[r²SCAN] HfZr5N6 (space group P-62m, No. 189): density of states within about 0.4 eV of the Fermi energy = 0.556 states/eV per atom
[HSE06] IrNi3Ag6Al2 (space group P3m1), on the lattice of IrNi3Cu6Al2: density of states within about 0.4 eV of the Fermi energy = 0.259 states/eV per atom